{"compound": "NiCo2CuAl4", "space_group": "R-3m", "method": "LAK", "electronic density of states near the Fermi level (within about 0.2 eV) [states/eV per atom]": 0.442}
{"compound": "ScIr2Al", "space_group": "Fm-3m", "method": "WC", "electronic density of states near the Fermi level (within about 0.2 eV) [states/eV per atom]": 0.073}
{"compound": "A15 Mo₃Al", "method": "rev-vdW-DF2", "remark": "doubtful: the average over energy may be far from the value at the Fermi level itself, and can even change the other way", "electronic density of states near the Fermi level (within about 0.2 eV) [states/eV per atom]": 0.455}
{"compound": "BaPdS2O", "space_group": "Cmcm", "method": "rVV10", "electronic density of states near the Fermi level (within about 0.2 eV) [states/eV per atom]": 0.487}
{"compound": "VClBr₃", "space_group": "Pmn2₁", "system": "P = 0.5 GPa", "method": "rev-vdW-DF2", "electronic density of states near the Fermi level (within about 0.2 eV) [states/eV per atom]": 0.927, "DOS spin polarization near EF [%]": 100, "maximum atom-resolved spin moment [μ_B]": 1.003}
{"compound": "Cs2IrCl2Br4", "space_group": "I4/mmm", "method": "DFT (PBEsol)", "electronic density of states near the Fermi level (within about 0.2 eV) [states/eV per atom]": 0.822, "DOS spin polarization near EF [%]": -62.61, "maximum atom-resolved spin moment [μ_B]": 0.558}
{"compound": "Mg₃ScTe₄", "space_group": "Cmmm", "method": "hybrid DFT (HSE06)", "electronic density of states near the Fermi level (within about 0.2 eV) [states/eV per atom]": 0.322}
{"compound": "LaCo2B2", "space_group": "I4/mmm", "method": "hybrid DFT (HSE06)", "electronic density of states near the Fermi level (within about 0.2 eV) [states/eV per atom]": 0.281}